formula, space group, method, result, experiment
MgZnO2, P-4m2, PBEsol, elastic stiffness constant C44 69.44 GPa; isotropic Poisson ratio (VRH) 0.356; longitudinal acoustic velocity (polycrystalline average) 6.657 km/s; v_t (polycrystal) 3.150 km/s; Debye temperature Θ_D from the average sound velocity 462.9 K, -
HfSiC2, P3m1, PET-OMat-S (machine-learned potential), elastic stiffness constant C44 13.13 GPa, -
In4P3Sb, I-42m, PBE+D3(BJ), elastic stiffness constant C44 36.22 GPa; isotropic Poisson ratio (VRH) 0.295; Vickers hardness H_V from an empirical formula 4.124 GPa; longitudinal acoustic velocity (polycrystalline average) 4.332 km/s; v_t (polycrystal) 2.335 km/s; Debye temperature Θ_D from the average sound velocity 255.8 K, -
HfTi2N3, P-3m1, SevenNet-l3i5 (machine-learned potential), elastic stiffness constant C44 149.4 GPa; isotropic Poisson ratio (VRH) 0.291, -
TaSiC2, P6_3mc, PET-OMat-S (machine-learned potential), elastic stiffness constant C44 56.92 GPa, -
In2Ga2SSe3, P3m1, MACE-MPA-0+D3(BJ) (machine-learned potential), elastic stiffness constant C44 9.55 GPa, -
zinc(II) selenide, P4/nmm, PBE+D3(BJ), elastic stiffness constant C44 20.90 GPa, -
Mg3ZnSi2O8, P-3m1, rigid-ion Morse (force field), elastic stiffness constant C44 68.18 GPa; isotropic Poisson ratio (VRH) 0.318; longitudinal acoustic velocity (polycrystalline average) 7.001 km/s; v_t (polycrystal) 3.620 km/s; Debye temperature Θ_D from the average sound velocity 548.1 K, -
Si3Ge2Sn, P3m1, PET-OMat-S (machine-learned potential), elastic stiffness constant C44 38.75 GPa; isotropic Poisson ratio (VRH) 0.222; Vickers hardness H_V from an empirical formula 6.466 GPa; longitudinal acoustic velocity (polycrystalline average) 5.451 km/s; v_t (polycrystal) 3.257 km/s; Debye temperature Θ_D from the average sound velocity 372.7 K, -
Co5Pt4Pd, P4/mmm, MACE-MPA-0 (machine-learned potential), elastic stiffness constant C44 133.4 GPa, -
Sn3PbC2Ge2, R3m, PET-MAD-S 1.6 (machine-learned potential), elastic stiffness constant C44 7.20 GPa; ω_max(Γ) of the simulation cell 607.9 cm^-1, -
NaLiTaNbO6, R3, MACE-MPA-0+D3(BJ) (machine-learned potential), elastic stiffness constant C44 60.93 GPa; ω_max(Γ) of the simulation cell 912.0 cm^-1; mixing energy relative to Li2TaNbO6 and Na2TaNbO6 in the R3 structure 20.21 meV/atom; isotropic Poisson ratio (VRH) 0.259; longitudinal acoustic velocity (polycrystalline average) 5.947 km/s; v_t (polycrystal) 3.393 km/s, -
alpha-thorium orthosilicate, -, MACE-MPA-0 (machine-learned potential), elastic stiffness constant C44 57.00 GPa; isotropic Poisson ratio (VRH) 0.328; longitudinal acoustic velocity (polycrystalline average) 6.048 km/s; v_t (polycrystal) 3.061 km/s; Debye temperature Θ_D from the average sound velocity 426.1 K, -
β-tin(IV) nitride, -, PBEsol, elastic stiffness constant C44 33.88 GPa; isotropic Poisson ratio (VRH) 0.375; Vickers hardness H_V from an empirical formula 4.737 GPa; longitudinal acoustic velocity (polycrystalline average) 5.155 km/s; v_t (polycrystal) 2.306 km/s; Debye temperature Θ_D from the average sound velocity 303.8 K, "Sn3N4 (γ, spinel, Fd-3m): Vickers hardness 11 GPa"
GaAlPSb, R3m, PET-OMat-S (machine-learned potential), elastic stiffness constant C44 28.68 GPa; isotropic Poisson ratio (VRH) 0.266; Vickers hardness H_V from an empirical formula 4.680 GPa; longitudinal acoustic velocity (polycrystalline average) 4.897 km/s; v_t (polycrystal) 2.763 km/s; Debye temperature Θ_D from the average sound velocity 310.9 K, -
Co2FeAl, P4/mmm, MACE-MPA-0 (machine-learned potential), elastic stiffness constant C44 133.9 GPa, -